First-principles data

crystal; space group; case; functional; remark; Fermi contact term for ⁶⁹Ga [MHz]; axial hyperfine coupling constant b of ⁶⁹Ga (with A∥ = a + 2b) [MHz]
β-Ga2O3; C2/m; interstitial C, charge +3, spin 1/2, about Cs symmetry, nucleus: Ga with 6 O at 1.91 to 2.11 Å, 4.84 Å from the atom with the most spin, mean of 2 alike; r2SCAN on HSE06 geometries; "this charge is never the stable one; the isotropic part lacks core polarization; in a test radical the isotropic part was over 25% off the all-electron value"; 22.3; 0.80
wurtzite GaN; -; Ga-site vacancy paired with a F-on-N substitution, charge +2, spin 3/2, about Cs symmetry, nucleus: Ga with 4 N at 1.93 to 1.94 Å, 1.93 Å from the atom with the most spin; DD-PBE0 on HSE06 geometries; "a state with opposed spins is lower; the ground state is unsure; the isotropic part lacks core polarization"; -34.3; -0.37